Relaxed structures from a DFT study of Si on Ga's site at the Ga core of the 90° Shockley partial in GaP (F-43m)

They can include metastable forms and reference structures, such as a clean host or a free molecule. Learned potentials proposed many of the starting structures, and made any amorphous part.

The defect in the dipole's cell (Ga287P288Si, charge +3), relaxed in r2SCAN:
576
Lattice="18.8726 -18.9398 0.0166 21.1277 18.9398 -0.0294 0 0 15.4207" pbc="T T T"
P 19.638 -16.179 0.016
Ga 21.831 -15.37 0.022
P 15.071 -13.018 0.013
P 21.738 -13.011 0.013
Ga 17.301 -12.225 0.012
Ga 23.922 -12.174 0.008
P 10.557 -9.866 0.023
P 26.157 -6.712 -0.001
Ga 28.375 -5.96 0.016
Ga 8.259 -5.896 0.021
P 28.44 -3.595 0.012
P 8.173 -3.529 0.024
Ga 3.651 -2.761 0.022
Ga 1.044 0.397 0.024
P 34.081 2.71 0.004
Ga 16.024 3.622 -0.01
Ga 36.307 3.559 -0.009
P 22.683 5.923 -0.008
P 29.429 5.861 0.033
P 16.08 5.957 0
Ga 18.29 6.73 -0.007
Ga 24.925 6.703 -0.001
Ga 31.675 6.679 0.001
P 11.655 9.042 -0.013
P 18.299 9.078 -0.001
P 24.955 9.069 -0.002
Ga 13.874 9.81 0.023
Ga 20.511 9.87 -0.008
Ga 27.191 9.856 0.011
P 20.466 12.229 -0.01
P 27.162 12.228 -0.003
Ga 16.048 12.942 -0.009
Ga 22.681 13.017 -0.011
P 22.566 15.378 -0.019
Ga 18.126 16.147 -0.02
P 3.296 -0.405 0.084
Ga 7.593 0.375 0.088
Ga 29.415 3.472 0.086
P 13.848 12.153 0.065
Ga 30.661 -2.894 0.222
Ga 13.402 0.592 0.202
P 31.264 -0.602 0.749
Ga 11.178 0.589 1.269
P 33.33 -0.603 1.642
P 11.775 -3.435 1.799
Ga 23.422 0.408 1.843
P 10.518 2.865 1.774
P 16.324 -16.173 1.939
Ga 18.539 -15.371 1.945
P 18.424 -13.013 1.939
P 25.027 -12.972 1.919
Ga 13.911 -12.26 1.942
Ga 20.635 -12.22 1.939
P 13.908 -9.873 1.935
P 20.608 -9.861 1.93
P 27.22 -9.864 1.903
Ga 16.153 -9.081 1.933
Ga 22.817 -9.061 1.932
Ga 29.437 -9.132 1.927
P 29.43 -6.804 1.931
P 16.199 -6.707 1.928
P 22.854 -6.706 1.924
P 9.45 -6.639 1.941
Ga 18.445 -5.923 1.925
Ga 25.07 -5.932 1.923
Ga 11.708 -5.832 1.88
P 18.577 -3.556 1.92
P 25.165 -3.573 1.915
Ga 33.752 -2.924 1.931
Ga 20.826 -2.751 1.913
Ga 27.38 -2.822 1.932
Ga 14.124 -2.714 1.885
P 27.704 -0.463 1.861
P 14.654 -0.394 1.922
P 21.16 -0.398 1.881
Ga 16.851 0.401 1.916
Ga 37.758 0.409 1.901
P 4.085 2.762 1.915
P 17.049 2.761 1.912
P 23.697 2.76 1.903
Ga 32.838 3.43 1.932
Ga 25.98 3.524 1.914
Ga 6.238 3.632 1.913
Ga 19.269 3.564 1.916
Ga 12.718 3.7 1.864
P 32.791 5.833 1.921
P 19.365 5.921 1.919
P 26.054 5.896 1.922
P 12.768 6.012 1.924
Ga 8.344 6.744 1.891
Ga 14.992 6.732 1.925
Ga 21.588 6.72 1.921
P 14.986 9.066 1.945
P 21.616 9.081 1.922
P 28.334 9.062 1.939
Ga 17.194 9.851 1.927
Ga 23.843 9.872 1.924
P 17.151 12.201 1.929
P 23.813 12.239 1.92
Ga 19.35 13.003 1.919
Ga 26.04 13.038 1.927
P 19.237 15.361 1.908
Ga 21.429 16.167 1.909
P 21.118 18.529 1.921
Ga 9.438 -9.039 1.954
Ga 31.628 -6.055 2.036
P 4.825 -3.532 1.954
Ga 7.053 -2.697 1.987
Ga 4.436 0.405 1.995
Ga 28.311 6.67 1.964
P 6.728 -0.332 2.127
P 30.489 2.653 2.065
P 31.588 -3.72 2.17
Ga 29.858 0.364 2.373
P 11.327 -0.328 3.512
Ga 26.601 0.385 3.741
Ga 34.3 0.385 3.716
Ga 26.112 -9.112 3.842
P 26.117 -6.775 3.847
P 12.815 -6.641 3.835
P 28.329 -3.77 3.846
P 21.892 -3.554 3.842
P 15.191 -3.526 3.844
Ga 17.485 -2.758 3.846
Ga 24.119 -2.765 3.84
Ga 10.742 -2.642 3.764
P 24.391 -0.408 3.813
P 36.598 -0.417 3.765
Ga 13.539 0.409 3.794
Ga 20.122 0.407 3.838
P 34.051 2.734 3.838
P 13.731 2.775 3.78
P 20.35 2.764 3.841
Ga 36.299 3.549 3.829
Ga 15.952 3.562 3.817
Ga 22.597 3.562 3.836
Ga 9.436 3.708 3.763
P 16.049 5.913 3.849
P 22.697 5.926 3.844
P 9.463 6.026 3.801
Ga 18.267 6.703 3.844
Ga 24.94 6.714 3.847
Ga 11.671 6.769 3.843
P 18.287 9.057 3.85
P 24.977 9.089 3.848
Ga 20.501 9.859 3.849
P 20.461 12.218 3.846
P 27.221 12.288 3.849
Ga 22.675 13.011 3.845
P 22.56 15.372 3.838
Ga 18.126 16.169 3.827
P 19.66 -16.176 3.867
Ga 21.861 -15.375 3.87
P 15.066 -13.027 3.865
P 21.741 -13.02 3.864
Ga 17.298 -12.232 3.864
Ga 23.933 -12.216 3.865
P 10.558 -9.871 3.875
P 17.275 -9.867 3.859
P 23.904 -9.87 3.854
Ga 19.503 -9.077 3.858
Ga 12.791 -9.039 3.856
P 19.546 -6.713 3.852
Ga 28.336 -6.088 3.859
Ga 15.084 -5.9 3.851
Ga 21.77 -5.915 3.85
Ga 8.337 -5.786 3.873
P 34.842 -3.621 3.876
P 8.361 -3.362 3.877
Ga 3.641 -2.767 3.874
P 3.328 -0.403 3.897
P 17.874 -0.409 3.853
Ga 1.085 0.403 3.858
P 27.073 2.714 3.868
P 7.276 2.88 3.851
P 29.425 5.856 3.919
Ga 31.677 6.669 3.857
P 11.666 9.092 3.853
Ga 13.89 9.813 3.88
Ga 27.218 9.896 3.859
P 13.87 12.144 3.923
Ga 16.052 12.964 3.863
Ga 29.401 3.466 3.984
Ga 30.445 -2.923 4.1
Ga 7.715 0.573 4.121
P 29.877 -0.616 4.643
Ga 9.966 0.643 5.129
P 27.801 -0.608 5.508
P 33.422 -0.468 5.691
Ga 37.731 0.4 5.704
P 10.506 2.87 5.665
Ga 12.695 3.617 5.681
Ga 8.355 6.758 5.744
P 21.124 18.539 5.743
P 16.307 -16.179 5.786
Ga 18.532 -15.381 5.792
P 18.418 -13.021 5.793
P 25.036 -12.972 5.8
Ga 13.945 -12.22 5.792
Ga 20.632 -12.23 5.793
P 20.604 -9.87 5.786
P 13.924 -9.845 5.781
P 27.218 -9.848 5.775
Ga 16.165 -9.069 5.785
Ga 22.813 -9.073 5.781
Ga 29.434 -9.11 5.801
Ga 9.439 -9.041 5.802
P 29.431 -6.778 5.807
P 16.206 -6.7 5.775
P 22.844 -6.72 5.779
P 9.45 -6.639 5.799
Ga 25.061 -5.963 5.776
Ga 18.451 -5.921 5.779
Ga 11.703 -5.833 5.777
P 4.814 -3.554 5.792
P 18.582 -3.557 5.771
P 25.134 -3.611 5.774
P 11.757 -3.426 5.774
Ga 27.343 -2.915 5.757
Ga 14.089 -2.762 5.795
Ga 20.831 -2.753 5.772
Ga 33.734 -2.832 5.788
Ga 7.035 -2.719 5.793
P 14.505 -0.403 5.763
P 21.152 -0.4 5.778
Ga 16.8 0.41 5.763
Ga 23.388 0.417 5.762
P 4.069 2.769 5.793
P 17.011 2.764 5.758
P 23.678 2.768 5.774
Ga 32.921 3.538 5.805
Ga 6.23 3.627 5.793
Ga 19.255 3.558 5.762
Ga 25.947 3.551 5.771
P 19.356 5.916 5.772
P 26.043 5.916 5.783
P 32.841 5.906 5.782
P 12.754 5.953 5.754
Ga 14.969 6.711 5.772
Ga 21.585 6.712 5.771
Ga 28.297 6.696 5.82
P 14.981 9.05 5.803
P 21.612 9.073 5.774
P 28.329 9.08 5.794
Ga 17.192 9.835 5.777
Ga 23.841 9.862 5.775
P 17.157 12.183 5.779
P 23.808 12.227 5.771
Ga 19.35 13.008 5.771
Ga 26.035 13.023 5.772
P 19.237 15.37 5.759
Ga 21.432 16.175 5.763
Ga 31.638 -6.041 5.862
P 31.606 -3.703 5.947
P 6.546 -0.39 5.911
Ga 4.329 0.407 5.856
P 30.685 2.7 5.925
Ga 31.285 0.406 6.229
P 10.035 -0.32 7.447
Ga 10.445 -2.684 7.65
P 24.547 -0.411 7.626
Ga 26.855 0.387 7.578
Ga 34.537 0.371 7.571
Ga 9.458 3.676 7.609
P 19.644 -16.177 7.725
Ga 21.84 -15.371 7.729
P 15.072 -13.016 7.722
P 21.745 -13.012 7.721
Ga 17.302 -12.225 7.723
Ga 23.932 -12.179 7.713
P 10.556 -9.863 7.733
P 17.276 -9.859 7.717
P 23.918 -9.834 7.71
Ga 12.797 -9.06 7.712
Ga 19.505 -9.074 7.715
Ga 26.129 -9.06 7.701
P 12.834 -6.675 7.691
P 19.545 -6.709 7.71
P 26.159 -6.712 7.708
Ga 28.376 -5.958 7.727
Ga 8.277 -5.877 7.728
Ga 15.097 -5.923 7.707
Ga 21.773 -5.915 7.708
P 15.225 -3.553 7.7
P 21.898 -3.551 7.703
P 28.44 -3.594 7.722
P 34.835 -3.647 7.701
P 8.206 -3.5 7.731
Ga 3.661 -2.759 7.73
Ga 17.5 -2.767 7.7
Ga 24.131 -2.758 7.698
P 17.825 -0.411 7.698
P 36.743 -0.424 7.662
Ga 1.055 0.4 7.732
Ga 20.07 0.408 7.69
Ga 13.877 0.63 7.697
P 27.11 2.733 7.672
P 34.083 2.712 7.714
P 7.329 2.792 7.704
P 20.324 2.762 7.697
P 13.734 2.907 7.676
Ga 16 3.609 7.691
Ga 22.576 3.566 7.697
Ga 36.31 3.561 7.7
P 16.054 5.944 7.704
P 22.682 5.925 7.704
P 29.43 5.861 7.743
P 9.459 5.998 7.664
Ga 11.672 6.727 7.681
Ga 18.277 6.718 7.701
Ga 24.926 6.706 7.71
Ga 31.676 6.681 7.711
P 11.672 9.056 7.698
P 18.291 9.068 7.708
P 24.959 9.074 7.708
Ga 13.881 9.82 7.732
Ga 20.506 9.865 7.702
Ga 27.196 9.866 7.721
P 20.465 12.225 7.7
P 27.175 12.242 7.707
Ga 16.052 12.946 7.701
Ga 22.682 13.017 7.699
P 22.573 15.379 7.691
Ga 18.126 16.149 7.69
P 3.313 -0.402 7.792
Ga 7.67 0.43 7.788
Ga 29.416 3.472 7.797
P 13.853 12.161 7.776
Ga 30.662 -2.893 7.932
P 31.264 -0.602 8.459
P 33.33 -0.602 9.351
P 11.752 -3.455 9.534
Ga 10.617 0.637 9.452
P 16.328 -16.172 9.649
P 18.426 -13.014 9.648
P 25.034 -12.969 9.627
Ga 20.638 -12.222 9.646
P 13.908 -9.871 9.644
P 20.611 -9.863 9.641
P 27.216 -9.847 9.625
Ga 16.152 -9.079 9.646
Ga 22.821 -9.065 9.639
Ga 29.438 -9.13 9.634
P 29.433 -6.802 9.642
P 16.195 -6.703 9.645
P 22.857 -6.71 9.635
Ga 11.7 -5.855 9.599
Ga 18.443 -5.922 9.638
Ga 25.073 -5.939 9.636
P 18.571 -3.554 9.637
P 25.169 -3.578 9.628
Ga 33.753 -2.923 9.641
Ga 14.083 -2.763 9.598
Ga 20.823 -2.753 9.626
Ga 27.382 -2.824 9.643
P 27.708 -0.465 9.573
P 14.499 -0.4 9.65
P 21.143 -0.399 9.605
Ga 16.79 0.411 9.624
Ga 23.413 0.406 9.559
Ga 37.756 0.41 9.606
P 4.072 2.766 9.639
P 17.005 2.765 9.628
P 23.693 2.758 9.612
P 10.479 2.928 9.602
Ga 32.839 3.43 9.642
Ga 25.978 3.522 9.624
Ga 6.223 3.632 9.607
Ga 19.248 3.561 9.625
P 32.792 5.834 9.63
P 19.352 5.917 9.63
P 26.052 5.895 9.632
P 12.75 5.976 9.625
Ga 14.973 6.714 9.64
Ga 21.581 6.717 9.63
Ga 8.348 6.766 9.583
P 21.612 9.079 9.632
P 28.331 9.061 9.649
Ga 17.188 9.842 9.638
Ga 23.842 9.873 9.634
P 17.149 12.194 9.638
P 23.815 12.24 9.629
Ga 19.348 13 9.628
Ga 26.044 13.043 9.636
P 19.236 15.359 9.617
Ga 21.429 16.166 9.616
P 21.113 18.528 9.62
Ga 18.544 -15.37 9.655
Ga 13.911 -12.26 9.651
Ga 9.435 -9.044 9.665
P 9.443 -6.643 9.655
Ga 31.63 -6.053 9.747
P 4.834 -3.526 9.664
Ga 7.065 -2.689 9.692
Ga 4.458 0.414 9.696
Ga 12.703 3.65 9.654
Ga 28.309 6.668 9.674
P 14.98 9.053 9.654
P 6.774 -0.321 9.819
P 30.491 2.652 9.775
P 31.588 -3.718 9.881
Ga 29.861 0.364 10.085
P 11.3 -0.384 11.415
Ga 34.301 0.384 11.426
Ga 24.12 -2.768 11.549
Ga 10.705 -2.719 11.517
P 24.393 -0.411 11.521
P 36.599 -0.417 11.472
Ga 20.063 0.406 11.544
Ga 26.602 0.383 11.45
P 34.052 2.733 11.548
P 20.335 2.76 11.545
Ga 36.3 3.548 11.538
Ga 22.587 3.558 11.541
P 9.456 6.045 11.518
P 22.557 15.37 11.546
Ga 18.126 16.168 11.536
P 19.658 -16.176 11.583
Ga 21.858 -15.373 11.591
P 15.067 -13.027 11.574
P 21.74 -13.02 11.576
Ga 17.298 -12.233 11.573
Ga 23.931 -12.214 11.564
P 10.557 -9.874 11.585
P 17.276 -9.868 11.569
P 23.905 -9.87 11.567
Ga 19.504 -9.078 11.566
Ga 26.112 -9.113 11.562
Ga 12.791 -9.045 11.567
P 26.119 -6.775 11.566
P 19.547 -6.715 11.561
P 12.813 -6.648 11.551
Ga 28.337 -6.089 11.569
Ga 15.077 -5.889 11.567
Ga 21.771 -5.918 11.559
Ga 8.327 -5.801 11.592
P 28.33 -3.771 11.558
P 21.893 -3.557 11.552
P 34.842 -3.622 11.585
P 15.169 -3.506 11.568
P 8.335 -3.377 11.601
Ga 3.637 -2.766 11.58
Ga 17.466 -2.753 11.557
P 3.314 -0.403 11.58
P 17.78 -0.397 11.582
Ga 1.076 0.403 11.555
Ga 13.507 0.437 11.614
P 27.073 2.713 11.576
P 13.721 2.784 11.56
P 7.253 2.898 11.566
Ga 15.953 3.564 11.569
Ga 9.404 3.738 11.566
P 16.042 5.913 11.564
P 22.691 5.922 11.552
P 29.424 5.854 11.628
Ga 18.264 6.701 11.559
Ga 24.935 6.71 11.556
Ga 31.677 6.667 11.567
Ga 11.674 6.761 11.553
P 11.668 9.086 11.559
P 18.285 9.054 11.562
P 24.973 9.085 11.557
Ga 13.89 9.81 11.59
Ga 20.498 9.857 11.56
Ga 27.214 9.89 11.57
P 13.87 12.141 11.632
P 20.459 12.217 11.556
P 27.213 12.282 11.561
Ga 16.052 12.962 11.572
Ga 22.673 13.01 11.554
Ga 29.401 3.465 11.694
Ga 30.446 -2.924 11.811
Ga 7.694 0.599 11.845
P 29.879 -0.617 12.354
Ga 9.879 0.591 12.988
P 27.802 -0.608 13.217
P 33.424 -0.469 13.401
Ga 37.73 0.398 13.412
P 21.124 18.538 13.448
P 16.303 -16.181 13.497
Ga 18.526 -15.382 13.504
P 18.416 -13.022 13.503
P 25.022 -12.964 13.514
Ga 13.945 -12.223 13.503
Ga 20.629 -12.228 13.502
P 20.602 -9.869 13.497
P 27.221 -9.86 13.501
P 13.925 -9.848 13.492
Ga 16.164 -9.067 13.492
Ga 22.811 -9.073 13.491
Ga 29.435 -9.116 13.507
Ga 9.436 -9.048 13.514
P 29.431 -6.783 13.517
P 16.205 -6.698 13.482
P 22.844 -6.72 13.489
P 9.445 -6.649 13.515
Ga 25.059 -5.96 13.489
Ga 11.702 -5.85 13.499
Ga 18.45 -5.919 13.484
P 4.799 -3.557 13.503
P 18.577 -3.555 13.473
P 25.134 -3.609 13.485
P 11.757 -3.45 13.505
Ga 27.344 -2.915 13.467
Ga 20.825 -2.754 13.476
Ga 33.734 -2.833 13.498
Ga 7.01 -2.708 13.517
Ga 14.078 -2.699 13.523
P 21.137 -0.4 13.467
Ga 16.686 0.405 13.526
Ga 23.378 0.417 13.459
P 4.07 2.768 13.519
P 17.023 2.755 13.483
P 23.674 2.767 13.478
P 10.485 2.872 13.48
Ga 25.944 3.549 13.477
Ga 32.921 3.537 13.515
Ga 6.226 3.643 13.507
Ga 12.72 3.624 13.503
Ga 19.257 3.553 13.476
P 19.357 5.913 13.483
P 26.041 5.913 13.491
P 32.841 5.904 13.493
P 12.757 5.957 13.468
Ga 8.343 6.746 13.453
Ga 14.977 6.712 13.497
Ga 21.584 6.709 13.481
Ga 28.295 6.692 13.529
P 14.98 9.05 13.515
P 21.611 9.071 13.484
P 28.326 9.075 13.504
Ga 17.192 9.836 13.491
Ga 23.839 9.859 13.485
P 17.156 12.183 13.489
P 23.803 12.224 13.481
Ga 19.35 13.008 13.481
Ga 26.028 13.019 13.484
P 19.235 15.37 13.468
Ga 21.43 16.174 13.472
Ga 31.637 -6.044 13.572
P 6.474 -0.377 13.6
P 14.387 -0.338 13.626
Ga 4.279 0.399 13.55
P 30.685 2.699 13.635
P 31.606 -3.705 13.657
Ga 31.286 0.405 13.94
P 9.775 -0.404 15.133
Ga 10.401 -2.71 15.344
P 24.543 -0.407 15.326
Ga 26.852 0.388 15.284
Ga 34.539 0.369 15.283
P 17.275 -9.859 15.424
P 23.914 -9.831 15.423
Ga 12.799 -9.064 15.424
Ga 19.502 -9.072 15.424
Ga 26.125 -9.059 15.415
P 12.841 -6.682 15.405
P 19.544 -6.707 15.417
Ga 15.099 -5.914 15.413
Ga 21.771 -5.913 15.416
P 34.833 -3.65 15.412
P 15.229 -3.548 15.402
P 21.896 -3.548 15.407
Ga 17.5 -2.763 15.406
Ga 24.127 -2.754 15.405
P 17.842 -0.412 15.392
P 36.746 -0.425 15.374
Ga 20.074 0.407 15.386
P 27.108 2.733 15.381
P 7.396 2.808 15.413
P 20.337 2.761 15.405
P 13.829 2.889 15.409
Si 9.476 3.647 15.36
Ga 22.581 3.565 15.406
P 9.457 5.913 15.376
Ga 11.685 6.712 15.399
